When Cd4Zn2Se5Te (space group Cm) is calculated with r²SCAN, the lattice constant a is 15.84 Å, the unit cell dimension b is 4.266 Å and the c-axis lattice parameter is 10.21 Å.